DFT results

Calculations on an O atom (bonded to 2 Ga and 1 Zn; 3.69 Å from the defect) at an O vacancy holding one H (charge +1; as H on metal; the missing O was bonded to 3 In and 1 Zn; nearest metals In at 2.1 Å, In at 2.3 Å, In at 2.4 Å, Zn at 2.4 Å and Zn at 3.0 Å) in amorphous InGaZnO4 (a-InGaZnO4) with LAK on r2SCAN geometries (remark: such values missed their lab check; a learned potential made the glass) yield a quadrupole coupling C_Q of ¹⁷O of 3.63 MHz.